Computed values

the (145̄0) Ti₆Ru₇Be surface [R3̄] was studied in r²SCAN, where its surface formation energy equals 2.76 J/m2.

the (0001) Gd₁₂CuIn₃O₂₄ surface [R3̄] was studied in r²SCAN (remark: may be polar), where its surface formation energy equals 1.22 J/m2.